With GGA-PBEsol, we obtain for the cobalt platinum nickel silicide CoPtNi2Si4 in Pm, #6 (ε = +1.6% along [100], all other strain components zero) a density of states within about 0.2 eV of the Fermi energy of 0.281 states/eV per atom, an E(ε) − E(0) of 2.901 meV atom⁻¹ and a uniaxial stress (+ tensile, − compressive) of 4.494 GPa.